crystal; space group; system; theory; remark; result
Pt4Ni2Ge3; Amm2; +0.5% uniaxial strain along [001]; PET-OMat-S (machine-learned potential); doubtful: it relaxed to a cell whose proportions differ from the given one's by over 8%; cell volume per atom 15.0 Å³/atom
TaW2; I4/mmm; -; GGA-PBE; -; incompressibility 266 GPa
HfZrNb2O8; I-4; -; DFT-LDA; -; cell volume per atom 10.4 Å³/atom
rock-salt titanium(III) nitride; -; -; GGA-PBE; -; "average DOS within approximately ±0.2 eV of the Fermi level 0.425 states/eV per atom; average Fermi velocity 7.022 10⁵ m/s"
YZn3PAs2; P-6m2; -; PET-MAD-S 1.6 (machine-learned potential); -; ΔE_f -0.51 eV/atom
IrCo2Ni; P-6m2; -; r²SCAN; doubtful: it includes the strain energy of another functional's geometry; ΔE_f 0.05 eV/atom
KLaNb2O6; P4/mmm; +5.4% shear strain between [001] and [100]; r2SCAN+SOC; -; average DOS within approximately ±0.2 eV of the Fermi level 0.288 states/eV per atom
SnSi3; P-4m2; -; PET-OMat-S (machine-learned potential); without LO-TO splitting; highest Γ-point phonon frequency 446 cm-1
Ba2PbSnO6; P4/mmm; -3% biaxial strain in the (001) plane; GGA-PBE; doubtful; average DOS within approximately ±0.2 eV of the Fermi level 0.050 states/eV per atom
Ni2OSe; R-3m; -; GGA-PBEsol; -; "crystallographic density D_x 7.758 g/cm3; average nearest-neighbor distance 2.194 Å; lattice constant a 3.165 Å; cell length c 15.72 Å; ⟨d_NN⟩ (Ni site, 3-fold coordination) 2.133 Å"
ordered Ga0.5Al0.5N; Pm; -; GGA-PBE; -; "lattice constant a 5.483 Å; unit cell dimension b 3.166 Å; cell length c 10.50 Å; crystallographic density D_x 4.613 g/cm3; average nearest-neighbor distance 1.922 Å; cell angle beta (conventional cell) 100.0 deg"
Cr3Ru3P2; Pm; -; DFT-LDA; -; cell volume per atom 12.2 Å³/atom
HgPdSi2; Cmcm; -; GGA-PBE; -; average DOS within approximately ±0.2 eV of the Fermi level 0.462 states/eV per atom
InMgBiH6; P3m1; -; GGA-PBEsol; doubtful: the cell is unstable against strain in DFT; "elastic stiffness c11 22.60 GPa; elastic stiffness c12 20.69 GPa; elastic stiffness c13 7.22 GPa; elastic stiffness c33 17.05 GPa; elastic stiffness c44 1.59 GPa"
SrPbTi2O6; P4mm; at 2.5 GPa; GGA-PBE; -; relative volume change -3.808 %
SrCaHf2O6; P4/mmm; -; DFT-LDA; -; "lattice constant a 4.031 Å; cell length c 8.062 Å; crystallographic density D_x 7.359 g/cm3; average nearest-neighbor distance 2.177 Å"